At the LDA level, Rb$_2$NaAsF$_6$ (Fm-3m) shows a mean electronic relative permittivity of 2.442, a long-wavelength refractive index (mean over directions) of 1.563 and a birefringence (extraordinary less ordinary index) of 0.000. According to PBEsol, NaAlTe$_2$ (P-4m2) (remark: doubtful) has a mean electronic relative permittivity of 5.667 and a long-wavelength refractive index (mean over directions) of 2.381. According to PBEsol, BiSbS$_2$O$_6$F$_2$ (Pm) has a mean electronic relative permittivity of 3.566 and a long-wavelength refractive index (mean over directions) of 1.889. According to r2SCAN, Bi$_2$OSe$_2$ (Cmc2$_1$) has a mean electronic relative permittivity of 11.86 and a long-wavelength refractive index (mean over directions) of 3.444. At the PBEsol level, HfGe$_2$Si$_3$N$_8$ (R-3m) (remark: doubtful) shows a mean electronic relative permittivity of 6.904, a mean lattice thermal conductivity at 300 K of 12.80 W/(m K), a lattice thermal conductivity across the c axis at 300 K of 12.10 W/(m K) and a long-wavelength refractive index (mean over directions) of 2.628. According to r2SCAN, Fr$_3$LuF$_6$ (I4/m) has a mean electronic relative permittivity of 2.303, a long-wavelength refractive index (mean over directions) of 1.518 and a birefringence (extraordinary less ordinary index) of 0.011. At the PBEsol level, ordered Cd$_{0.5}$Mg$_{0.5}$Se$_{0.25}$Te$_{0.75}$ (R3m) (remark: doubtful) shows a mean electronic relative permittivity of 6.888, a mean lattice thermal conductivity at 300 K of 4.429 W/(m K), a lattice thermal conductivity across the c axis at 300 K of 4.867 W/(m K), a lattice thermal conductivity along the c axis at 300 K of 3.552 W/(m K), a mean lattice thermal conductivity at 300 K with a single isotope of each element of 4.523 W/(m K) and a long-wavelength refractive index (mean over directions) of 2.624. According to SOGGA, KNaYScS$_4$ (P2/m) has a mean electronic relative permittivity of 5.562 and a long-wavelength refractive index (mean over directions) of 2.358.